Calculated properties

At the r²SCAN level, intermetallic Ti₂NiAl₃ (No. 194) shows a magnetization M of 0.42 Bohr magnetons per atom.

At the r²SCAN level, Ca₄SnS₅ (calcium tin sulfide) (No. 79) shows an E_hull of 32 meV/atom, an E_coh of 4.67 eV atom⁻¹, a mass per unit volume of 3.09 g/cc and a ΔEf with SOC of -2.031 eV atom⁻¹.

According to r2SCAN+rVV10, ZnAlSn2As4 (I-42m) has a Zn 3d partial density of states at the Fermi level per eV per Zn atom of 0.006, an Al 3p partial density of states at the Fermi level per eV per Al atom of 0.13, a Sn 5s partial density of states at the Fermi level per eV per Sn atom of 0.26, a Sn 5p partial density of states at the Fermi level per eV per Sn atom of 0.22, an As 4s partial density of states at the Fermi level per eV per As atom of 0.058 and an As 4p partial density of states at the Fermi level per eV per As atom of 0.23.

According to r²SCAN, intermetallic Yb₅CuSn₃ (No. 193) has an average QTAIM atomic volume of Yb of 18.4 Å^3, an average QTAIM atomic volume of Cu of 24.6 Å^3 and an average QTAIM atomic volume of Sn of 41.2 Å^3.

At the r2SCAN+rVV10 level, BaSr₂S₃ (barium strontium sulfide) (No. 164) shows a Pugh's ratio B/G of 1.60, a longitudinal wave velocity of 4.91 km s⁻¹, a transverse acoustic velocity of 2.87 km s⁻¹, a mean sound velocity vm of 3.18 km s⁻¹, a Debye characteristic temperature of 308 K and a minimum lattice thermal conductivity of 0.63 W m⁻¹ K⁻¹.

At the r²SCAN level, TiSn7O16 (Immm) shows a r2SCAN band gap without spin-orbit coupling of 2.33 eV.

At the r2SCAN+U shifted to the HSE06 gap level, Ag₃UBr₂F₆ (No. 12) shows an optical absorption edge at 1 μm⁻¹ (direct transitions only) of 3.09 eV, a calculated optical absorption onset relative to Eg of 0.15 eV, an optical absorption edge at 10 μm⁻¹ (direct transitions only) of 4.42 eV, a linear absorption coefficient (direct transitions, 589 nm) of 0.00 per μm and an ideal solar cell efficiency for a 0.5 μm thick absorber with direct absorption only of 3.7 %.

According to HSE, NaLaTc2O8 (I-4) has a calculated direct gap Eg^dir of 1.71 eV.

According to r²SCAN, intermetallic YScMg (No. 129) has a magnetization M of 0.00 Bohr magnetons per atom.

According to r²SCAN, intermetallic VCo₃ (No. 194) has a saturation magnetization of 0.51 T and a spin polarisation at the Fermi level of -91 %.

At the r²SCAN level, AcSnH (Cmcm) shows an Ac 6d orbital occupancy per atom of 2.1, an occupied Ac 6d band centre relative to EF of -3.45 eV, an Ac 5f orbital occupancy per atom of 0.4, an occupied Ac 5f band centre relative to EF of -3.23 eV, a Sn 5s orbital occupancy per atom of 1.3 and an occupied Sn 5s band centre relative to EF of -7.86 eV.

At the r2SCAN+rVV10 level, C₅H₁₁F₃N₂ (No. 2) shows a F 2p orbital occupancy per atom of 5.7 and an occupied F 2p band centre relative to the VBM of -2.85 eV.